Calculated properties

When AgCd2GaO4 (space group I-42m) is calculated with optB86b-vdW (remark: doubtful: it includes the strain energy of another functional's geometry), the formation energy is -1.2 eV atom⁻¹.
We ran optB86b-vdW on Zr5In (space group P-62m) and found that its DOS within ~0.2 eV of EF is 0.854 states/eV per atom.
When SrB2HfO6 (space group R-3c) is calculated with r2SCAN+D3(BJ) (remark: doubtful), the CBM effective mass is 0.91 mₑ.
When TiRh2Sn (space group I4/mmm) is calculated with PET-MAD-S 1.6 (machine-learned potential), the formation energy is -0.8 eV atom⁻¹.
When zirconium(IV) molybdate (space group Pmn21) (uniaxial strain ∥ [001]: +1%) is calculated with PBEsol, the static relative permittivity is 13.
When InGa2BSb4 (space group Pm) (+1% (001) biaxial strain) is calculated with WC (remark: doubtful: the average over energy may be far from the value at the Fermi level itself, and can even change the other way), the DOS within ~0.2 eV of EF is 0.051 states/eV per atom.
When silicon(IV) selenide (space group I-42d) is calculated with PET-OMAD-S (machine-learned potential), the lowest optical-branch frequency at the BZ center (negative for an imaginary mode) is 64.26 cm^-1, the average lattice thermal conductivity at 300 K is 3.199 W m-1 K-1, the in-plane (⊥ c) lattice thermal conductivity at 300 K is 2.920 W m-1 K-1, the lattice thermal conductivity parallel to c (300 K) is 3.756 W m-1 K-1 and the lattice thermal conductivity (κxx + κyy + κzz)/3 at 300 K with one isotope per element is 3.300 W m-1 K-1.
We ran r2SCAN+rVV10 on Hf2SnS3Te3 (space group P3m1) and found that its second-order elastic constant C33 is 34.21 GPa, its second-order elastic constant C44 is 8.04 GPa and its ν (Hill average) is 0.260.
When Li4OBr2 (space group I4/mmm) is calculated with PBEsol, the atomic volume is 15 Å³/atom.
We ran r2SCAN+rVV10 on CuPt (space group P4/mmm) and found that its DOS within ~0.2 eV of EF is 0.932 states/eV per atom and its mean carrier speed at the Fermi energy is 4.000 10⁵ m/s.
When WNi3 (space group Pm-3n) is calculated with EAM (force field), the polycrystalline longitudinal elastic wave velocity vl is 4.321 km s⁻¹, the transverse wave speed cT in a polycrystalline solid is 1.532 km s⁻¹ and the Debye temperature derived from elastic moduli is 223.8 K.
When Na2SrOsO6 (space group Fm-3m) is calculated with MN15-L (remark: doubtful), the hole effective mass (harmonic mean over directions) is 2.727 mₑ.
We ran PBEsol on RbAgSe (space group P63/mmc) and found that its formation energy is -0.7 eV atom⁻¹.
When ilmenite nickel titanium oxide (space group R-3) (uniaxial strain ∥ [0001]: -1%) is calculated with PBEsol (remark: not the ground state), the calculated electronic band gap is 0.8 eV.
We ran r2SCAN on Al5N2P3 (space group R3m) and found that its calculated lowest direct band-gap energy E_dir is 0.269 eV.
When IrPTe (space group P213) is calculated with LAK, the CBM effective mass is 1.06 mₑ.
When SrGaN (space group P4/nmm) (uniaxial strain ∥ [100]: -3%) is calculated with PBEsol, the DOS within ~0.2 eV of EF is 0.177 states/eV per atom, the strain energy per atom is 4.718 meV/atom and the tension-positive uniaxial stress is -2.860 GPa.
When TiZrSSe3 (space group P3m1) is calculated with BEEF-vdW, the atomic volume is 25 Å³/atom.
When MoNi2 (space group Cmcm) is calculated with MACE-MPA-0 (machine-learned potential), the atomic volume is 12 Å³/atom.
When PtPd3Mn4 (space group I4/mmm) (uniaxial strain ∥ [100]: -2.4%) is calculated with SevenNet-0 (machine-learned potential), the atomic volume is 15 Å³/atom.
We ran optB86b-vdW on InAl4Sb5 (space group I-4m2) (-2.4% (001) biaxial strain, out-of-plane dimension fixed) and found that its calculated electronic band gap is 1.0 eV.
We ran r2SCAN+D4 on CaCd2ZnTe4 (space group R3m) and found that its CBM effective mass is 0.14 mₑ.
We ran BEEF-vdW on Cu3P2 (space group P-4m2) and found that its formation energy is 0.1 eV atom⁻¹.
When Zr3WO8 (space group P1) is calculated with rSCAN, the DOS within ~0.4 eV of EF is 0.372 states/eV per atom.